Calculated properties

[rev-vdW-DF2] Nb₃VS₁₀ [Pm]: volume = 22.3 Å³ per atom
[MACE-MPA-0 (machine-learned potential)] MgPb3Se3Te [Pmm2]: volume = 29.4 Å³ per atom
[GGA-PBEsol] CuW₃ [Immm]: volume = 14.9 Å³ per atom
[GGA-PBEsol] Mg₃Pd₂Zn [Cmmm]: volume = 16.0 Å³ per atom